crystal & theory & remark & thermochemical threshold energy at 0 K [eV] \\
\hline
gas-phase dissociative electron attachment e⁻ + Ni(OMe) → Ni + OCH3⁻ & B2GP-PLYP-D3(BJ)//ωB97X-D3(BJ) & not checked against measurements; the double hybrid and the other functionals disagree; spin-contaminated; an electronic state is unsure & 0.47 \\